DFT results

Calculations on ordered V2Mo0.25W0.75Ni (space group I4/mmm) with BEEF-vdW (remark: doubtful: it includes the strain energy of another functional's geometry) yield a V2MoNi–V2WNi mixing energy (P4/mmm endmembers as reference) of 0.085 meV/atom.